Simulation summary

- single Ru adatom on clean GaAs(110), incl. any reaction with the surface: HSE06+D3(BJ)//r2SCAN+rVV10 (remark: the same calculation in r2SCAN+rVV10 missed its lab check; it reacts with the surface, and a lower structure may well be missing) single-atom adsorption strength relative to the gas-phase atom (higher = more strongly bound) 3.80 eV
- S_Sn point defect in suspended monolayer 1T-SnS2: dielectric-dependent range-separated hybrid r2SCAN (remark: such values missed their lab check) E(0/2+) - E_VBM 1.03 eV, E_CBM - E(0/2+) 2.56 eV, charge-state transition energy E(+2/0) on the absolute vacuum scale -7.00 eV
- Os (space group #194), freestanding (11-20) thin film (t = 1.1 nm), 8 ML, T = 300 K, I ∥ [1-100]: RPBE on rescaled r2SCAN geometries (remark: not checked against measurements; the relaxation wasn't fully converged; functionals differ widely on its moments) ballistic conductance per unit width at E − EF = -0.2 eV 9.71 G₀/nm, ballistic conductance per unit width at E − EF = -0.1 eV 9.83 G₀/nm, ballistic conductance per unit width at E − EF = +0.1 eV 10.7 G₀/nm, ballistic conductance per unit width at E − EF = +0.2 eV 9.99 G₀/nm
- the gas-phase reaction W(OtBu)6 + NH3 → W(NH2)(OtBu)5 + tBuOH: PBE0-D3(BJ) (remark: not checked against measurements) reaction enthalpy ΔHr at T = 298 K 42.1 kJ/mol, reaction entropy at 298 K and 1 bar 45 J/(mol K)
- amorphous Al2O3 with 7.2 OH per nm², reaction [C6H6N]* + WF6 → F* + [C6H6N]WF5 at a full inhibitor layer of aniline (bound by aniline + OH* → C6H6N* + H2O; 4.5 per nm²), 1.11 nm² cell, gas at 10 Pa: transition-state theory on HSE06-D3(BJ)//r2SCAN+rVV10 (remark: not checked against measurements; from a constrained structure, not a true saddle; one patch of a glass that a learned potential made; the slab has a lower form; the top may be a constrained point on the way into the layer; with estimated vibrations) log10 of the site-normalized net reaction rate in s⁻¹ at 250 °C, with competing channels neglected -15.6, log10 of the site-normalized net reaction rate in s⁻¹ at 400 °C, with competing channels neglected -12.3, log10 of the site-normalized net reaction rate in s⁻¹ at 550 °C, with competing channels neglected -10.1
- dissociation of adsorbed HCOOH into adsorbed COOH and H on Ru(0001) with 1.3 preadsorbed ethylbenzene molecules per nm², 1.59 nm² cell, PhEt: ethylbenzene: harmonic transition-state theory on rev-vdW-DF2 (remark: this method missed its lab check on clean surfaces' barriers) log10 of the forward rate constant in s⁻¹ at 200 °C 10.8, log10 of the forward rate constant in s⁻¹ at 300 °C 11.1, log10 of the forward rate constant in s⁻¹ at 400 °C 11.3, log10 of the reverse rate constant in s⁻¹ at 300 °C, per site at unit coverages 1.4
- perovskite cell of 4 SrTiO3 units with 1 of its titanium atoms replaced by zirconium, coherent (111) film in the P1 phase at 0% in-plane strain, pseudocubic frame with a ≤ b ≤ c: LDA (remark: not checked against measurements; for one orientation of the dopants; the cell is polar, so this may be a frozen ferroelectric's response; omits the quantum motion that keeps real SrTiO3 non-polar; includes local shifts around the defects) ionic polarization calculated from formal charges 11.0 μC/cm²
- amorphous SiO2 with 4.1×10¹⁴ OH/cm², MoO2Cl2 adsorbed on a full inhibitor layer of dichlorodimethylsilane (bound by SiMe2Cl2 + H* → SiC2H6Cl* + HCl; 2.8 per nm²), less one molecule per cell,, supercell area 1.45 nm², p_gas = 10 Pa: transition-state theory on optB88-vdW//r2SCAN+rVV10 (remark: not checked against measurements; one patch of a glass that a learned potential made; the slab has a lower form; with estimated vibrations) log10 θ_mol,eq (fractional, non-reactive) at 400 °C -7.8
- 4H-SiC (space group #186), Mo_C, 4H polytype, C(h) site, neutral, Mo relaxed off-site into an interstitial-vacancy-like configuration, defect concentration 1×10²⁰ cm⁻³: HSE06 (partly with r2SCAN force constants) + T-matrix and Boltzmann transport (remark: the same calculation in r2SCAN missed its lab check; from a small supercell, whose images affect the defect strongly) avg. phonon-defect scattering rate (ΔM only, f = 2 THz) 0.78 ns⁻¹, avg. phonon-defect scattering rate (ΔM only, f = 3 THz) 5.5 ns⁻¹, avg. phonon-defect scattering rate (ΔM only, f = 4 THz) 31 ns⁻¹, avg. phonon-defect scattering rate (ΔM only, f = 6 THz) 360 ns⁻¹, avg. phonon-defect scattering rate (ΔM only, f = 8 THz) 92 ns⁻¹, avg. phonon-defect scattering rate (ΔM only, f = 12 THz) 70 ns⁻¹
- gaseous TaS⁻, triplet, anion of: tantalum monosulfide: r2SCAN-D4//ωB97X-D3(BJ) (remark: the singlet is spin-contaminated, so the true gap is probably about twice this) relative electronic energy of the singlet (triplet = 0) 0.17 eV
- Pt(111)/w-Al0.67Sc0.33N(0001)/Pt(111) capacitor in short circuit, 8 cation planes thick, ordered alloy with zigzag chains of the rarer cation, fcc Pt strained to fit the film, abrupt single-domain model, with 1/3 H added for each outermost cation at its top interface, polarized toward the top interface, planes counted from the interface that the polarization points away from: r2SCAN+rVV10 (remark: not checked against measurements) out-of-plane polar offset Δz(cation–anion) at cation plane 1 0.44 Å, out-of-plane polar offset Δz(cation–anion) at cation plane 2 0.52 Å, out-of-plane polar offset Δz(cation–anion) at cation plane 3 0.51 Å, out-of-plane polar offset Δz(cation–anion) at cation plane 4 0.51 Å, out-of-plane polar offset Δz(cation–anion) at cation plane 5 0.51 Å, out-of-plane polar offset Δz(cation–anion) at cation plane 6 0.51 Å
- initially bare RuAl(110), after adsorbing 12.0 N per nm², removal of one surface atom as Ru(g), 1.00 nm² cell: r2SCAN+rVV10 (remark: not checked against measurements; a rebuilt layer, which a real surface needn't reach; an upper bound; r2SCAN+rVV10's magnetism here may be an artefact) ΔE_rem (minimum over sites found, any ligands supplied by the surface) 7.43 eV